## Ti3Zr3Ge2P in P-62m
DFT (r2SCAN) results
remark: without LO-TO splitting
top zone-centre optical mode: 420 1/cm

## Sn4NiPd in P4/mmm
hybrid DFT (HSE06) results
remark: without LO-TO splitting
top zone-centre optical mode: 172 1/cm

## Ni2ZrSi2 in I4/mmm, +2.4% biaxial strain in the (001) plane
DFT (LDA) results
remark: without LO-TO splitting
top zone-centre optical mode: 500 1/cm

## HgSbP in P3m1
r2SCAN+rVV10 results
remark: without LO-TO splitting
top zone-centre optical mode: 349 1/cm

## Ga2TeSe in P-6m2, +2.4% uniaxial strain along [11-20]
rVV10 results
remark: without LO-TO splitting
top zone-centre optical mode: 272 1/cm

## La2Ge2Se in R-3m
hybrid DFT (HSE06) results
remark: without LO-TO splitting
top zone-centre optical mode: 179 1/cm

## Ag2InBS4 in I-4
PET-OMat-S (machine-learned potential) results
remark: without LO-TO splitting
top zone-centre optical mode: 585 1/cm

## KLiGa2S4 in I-4
DFT (PBEsol) results
remark: without LO-TO splitting
top zone-centre optical mode: 365 1/cm

## Zn2Cd3STe4 in Cm, -3.6% biaxial strain in the (010) plane, other dimensions held
hybrid DFT (HSE06) results
remark: without LO-TO splitting
top zone-centre optical mode: 313 1/cm

## TlCdRbCl6 in P312
hybrid DFT (HSE06) results
remark: without LO-TO splitting
top zone-centre optical mode: 252 1/cm

## Na2AcLuS4 in P2/m, on the lattice of Na2AcLuSe4
DFT (PBEsol) results
remark: without LO-TO splitting
top zone-centre optical mode: 251 1/cm

## ZnFe2Y in R3m
PET-OMat-S (machine-learned potential) results
remark: without LO-TO splitting
top zone-centre optical mode: 264 1/cm